{"formula": "Fe₄MnNb", "sg": "P6̄m2, hexagonal", "case": "(0001) in-plane biaxial strain of +1%", "xc": "PET-OMat-S (machine-learned potential)", "average volume per atom [Å^3/atom]": 12.6}